Computed values

compound, case, method, remark, result
"•N≡Ga3 dangling bond with an added F, near the interface of Si3N4 on polar-face GaN", "1.0 Å into the GaN from interface 2, the N face, (000-1), of GaN against Si3N4", HISS, one site in one model; a lower structure may be missing; the passivant doesn't stay bonded at the defect; the defect moves or rebonds away from this site; its depth differs with its charge; the same calculation in HSE06 missed its lab check, transition level above valence band of GaN (-1/-2) 2.03 eV
a Ga vacancy near the interface of pseudomorphic Al0.25Ga0.75N on GaN(0001), "1.6 Å into the GaN from interface 2, the N face, (000-1), of GaN against Al0.25Ga0.75N, at a site bonded to 4 N", HSE, one site in one model; this method missed its lab check, transition level above valence band of GaN (0/-1) 1.33 eV; transition level below conduction band of GaN (0/-1) 1.88 eV; transition level above valence band of Al0.25Ga0.75N (0/-1) 1.53 eV; transition level below conduction band of Al0.25Ga0.75N (0/-1) 2.19 eV; transition level above valence band of GaN (-1/-2) 1.81 eV; transition level below conduction band of GaN (-1/-2) 1.40 eV
nitrogen-vacancy–oxygen complex near the interface of HfO2-capped GaN(0001), "1.5 Å into the GaN from interface 1, the Ga face, (0001), of GaN against HfO2", HSE, one site in one model; a metastable level; its depth differs with its charge; this method missed its lab check, transition level above valence band of GaN (0/-1) 2.84 eV
N vacancy with added H and F near the interface of Al2O3 on GaN(0001), "1.5 Å into the GaN from interface 1, the Ga face, (0001), of GaN against Al2O3", r²SCAN, one site in one model; a metastable level in HSE06; its depth differs with its charge; the same calculation in HSE06 missed its lab check, transition level above valence band of GaN (+3/+2) 1.80 eV; transition level above valence band of GaN (+2/+1) 0.68 eV
V_N–2H complex near the Al2SiO5/GaN(0001) interface, "1.5 Å into the GaN from interface 1, the Ga face, (0001), of GaN against Al2SiO5", TASK, one site in one model; a metastable level in HSE06; the passivant doesn't stay bonded at the defect; the defect moves or rebonds away from this site; includes a wider rearrangement of the stack; the same calculation in HSE06 missed its lab check, transition level above valence band of GaN (+4/+3) 0.85 eV
a Ga dangling bond (backed by three N) with added NH2 near the interface of SiO2 on the polar faces of GaN, "0.6 Å into the GaN from interface 1, the Ga face, (0001), of GaN against SiO2", HISS, one site in one model; a lower structure may be missing; the passivant also bonds to other atoms; its depth differs with its charge; the same calculation in HSE06 missed its lab check, transition level above valence band of GaN (+2/0) 1.05 eV
an N vacancy near the interface of pseudomorphic Al0.5Ga0.5N on GaN(0001), "3.6 Å into the GaN from interface 2, the N face, (000-1), of GaN against Al0.5Ga0.5N, at a site bonded to 4 Ga", HISS, one site in one model; a metastable level in HSE06; the same calculation in HSE06 missed its lab check, transition level above valence band of GaN (+3/+2) 0.94 eV; transition level above valence band of GaN (+2/+1) 0.86 eV